Crystal, System, Theory, Remark, Segregation energy from an interstitial site in bulk WSi2 (negative if bound) (most stable site) [eV]
interstitial B at the (211) twin boundary in C11b WSi2, one solute atom per 0.85 nm², RPBE, not checked against measurements, -1.64